| Compound | Space group | Case | measured | Theory | Theoretical band gap [eV] |
|---|---|---|---|---|---|
| O3-NaScO2 | - | +4.5% (0001) biaxial strain | - | GW (G0W0 from PBE) | 6.25 |
| ordered Hf0.5Ti0.5O2 | P-421m, tetragonal | uniaxial [100] strain of +1%, laterally clamped | Hf0.5Ti0.5O2 (orthorhombic, Pbcn): optical gap 3.42 eV (film, annealed, indirect allowed transition, XPS Hf:Ti 0.38:0.62, optical absorption) | rev-vdW-DF2 | 2.22 |
| IrCoCuAl intermetallic | F-43m, cubic | - | - | r²SCAN | 0.00 |
| titanium manganese silicide TiMnSi2 | P21, monoclinic | - | - | r²SCAN | 0.00 |
| TaWS3Se | P3m1, trigonal | - | - | optB88-vdW | 0.00 |
| GeAs2STe3 | R3m, rhombohedral | same cell size and shape as GeSb2STe3 | - | rev-vdW-DF2 | 0.00 |
| KLaRuO4 | I4mm | - | - | r²SCAN | 0.00 |
| LiGaSiO4 | C2/m, monoclinic | external pressure of 4 GPa | - | r²SCAN | 4.58 |